Crystal  Symmetry  Case  Functional  Result
Ta2Ti2Ir3Rh  Fmmm  with the lattice vectors of Ta2Mn2Ir3Rh  AM05  near-Fermi-level density of states (DOS, window half-width ≈ 0.2 eV) 0.930 states/eV per atom
RuPt5  C2/m  -  AM05  near-Fermi-level density of states (DOS, window half-width ≈ 0.2 eV) 1.459 states/eV per atom
Ti3Li  P4/mmm  -  DFT (PBEsol)  near-Fermi-level density of states (DOS, window half-width ≈ 0.2 eV) 1.343 states/eV per atom; Fermi velocity averaged over the Fermi surface 1.770 10⁵ m/s
CuSnAsTe  R3m  -  DFT (PBEsol)  near-Fermi-level density of states (DOS, window half-width ≈ 0.2 eV) 0.207 states/eV per atom; Fermi velocity averaged over the Fermi surface 4.835 10⁵ m/s